First-principles data

LDA run on Ni2AgIn (P-3m1), (10-10) surface, 5.8 Å film (remark: doubtful: it includes the strain energy of another functional's geometry) finished: surface energy σ = 1.57 J m-2
HSE06 run on tetragonal Mg6RhAg (100) surface (#139), slab thickness = 11.4 Å finished: calculated band gap = 0.00 eV
HSE06 run on rock-salt LaSb (#225), neutral lanthanum vacancy (VLa), supercell size: 32 atoms, chemical potential limit: Sb-rich (remark: doubtful: it includes the strain energy of another functional's geometry) finished: formation enthalpy = 3.45 eV
r²SCAN+rVV10 run on orthorhombic BaNiGa2 (001) surface (#63), slab thickness = 3.5 Å (remark: doubtful: it includes the strain energy of another functional's geometry) finished: surface energy σ = 1.15 J m-2
PBEsol run on trigonal HfTa5N6 (#164), neutral hafnium vacancy (VHf), 48 atoms per supercell finished: N(E) within ~0.4 eV of E_F = 0.305 states/eV per atom
r²SCAN run on tetragonal BaSrZn2 (#123), neutral interstitial hydrogen (H_i), 32 atoms per supercell finished: N(E) within ~0.4 eV of E_F = 0.713 states/eV per atom
r²SCAN+SOC run on rhombohedral Ti2Se3 (10-11) surface (#167), slab thickness = 7.8 Å finished: ionisation energy = 4.94 eV
HSE06 run on CuAu5Sn4, slab cut parallel to the (110) plane, around 12 angstroms thick, outermost tin swapped out for silver finished: calculated band gap = 0.00 eV
HSE06+D3(BJ) run on monoclinic Ti3MoS4Se2Te2 (#8) finished: calculated band gap = 0.27 eV
PBEsol run on monoclinic CaBiO2Br (#11) finished: atomic volume = 19.3 Å³/atom
PBEsol+SOC run on orthorhombic Cd2SnO4 (#55), vanadium-on-tin substitution, substituted fraction x = 1/4 finished: total magnetization of the cell = 0.940 Bohr magnetons, maximum atom-resolved spin moment = 0.911 Bohr magnetons, maximum on-site orbital magnetic moment (absolute value) = 0.029 Bohr magnetons
r²SCAN run on rhombohedral Hf2PtNiSi2 (#160), silver-on-platinum substitution (AgPt), substituted fraction x = 1/4 finished: calculated width of the largest electronic gap close to E_F = 0.763 eV, calculated E_gap (HOMO-LUMO) = 0.000 eV
HSE06 run on Sc2O, slab cut parallel to the (101) plane, around 12 angstroms thick, outermost scandium swapped out for gallium finished: calculated band gap = 0.00 eV
PBEsol run on HfTi2AlN (Cmcm) finished: ΔH_f = -1.06 eV per atom
SevenNet-0 (machine-learned potential) run on CuSbS (Pnma), (010) surface, 4.0 Å film finished: surface energy σ = 0.25 J m-2
PBEsol run on gamma-PbGe4O9, neutral oxygen vacancy (VO) (site 5 of 5), vs. pure elements, 28 atoms/cell finished: formation enthalpy = 3.24 eV